DFT-HSE06 gives the F_O–Zr_Hf pair in monoclinic hafnia (in its lowest form at each charge) (remark: the supercell may bias an open shell's anisotropy; not checked against measurements) a lowest principal value of the force dipole tensor at defect charge q = 0 (positive when it dilates the crystal) of -1.1 eV, an intermediate eigenvalue of the elastic dipole tensor in charge state 0 (positive for lattice expansion) of 3.1 eV and a P_1 in the 0 charge state (elastic dipole principal values ordered P_1 ≥ P_2 ≥ P_3, positive for dilatation of the crystal) of 8.0 eV.
B3LYP-D4/C-PCM with no outer waters predicts that aqueous [Ce(NCS)(H2O)7]²⁺ (dodecahedral, doublet, ligand bound by 1 N; ligand, in any protonation state: thiocyanate) has an O–H distance for the bond involving the most positive hydrogen atom of 0.971 Å, a vibrational zero-point energy of 457.7 kJ mol⁻¹ and a Ce coordination number of 8.